Simulation summary

DFT (r2SCAN) run on LaYMg14 (space group P-6m2) finished: plasma frequency = 3.38 eV, rms Fermi velocity = 4.07 ×10⁵ m/s, resistivity times mean free path = 19.3 ×10⁻¹⁶ Ω m², lowest plasma frequency = 2.78 eV, highest plasma frequency = 3.64 eV, resistivity times mean free path along best axis = 16.9 ×10⁻¹⁶ Ω m²
DFT (r2SCAN) run on Ca2PdSn6 (space group Amm2) finished: plasma frequency = 4.69 eV, rms Fermi velocity = 7.68 ×10⁵ m/s, resistivity times mean free path = 18.8 ×10⁻¹⁶ Ω m², lowest plasma frequency = 2.24 eV, highest plasma frequency = 5.66 eV, resistivity times mean free path along best axis = 13.3 ×10⁻¹⁶ Ω m²
DFT (r2SCAN) run on Sr6ZnIn5 (space group Cmmm) finished: plasma frequency = 4.57 eV, rms Fermi velocity = 6.95 ×10⁵ m/s, resistivity times mean free path = 17.6 ×10⁻¹⁶ Ω m², lowest plasma frequency = 3.76 eV, highest plasma frequency = 4.93 eV, resistivity times mean free path along best axis = 15.2 ×10⁻¹⁶ Ω m²
DFT (r2SCAN) run on VNi9Si2 (space group P4/mmm) finished: plasma frequency = 2.07 eV, rms Fermi velocity = 2.07 ×10⁵ m/s, resistivity times mean free path = 25.7 ×10⁻¹⁶ Ω m², lowest plasma frequency = 1.23 eV, highest plasma frequency = 2.38 eV, resistivity times mean free path along best axis = 19.8 ×10⁻¹⁶ Ω m²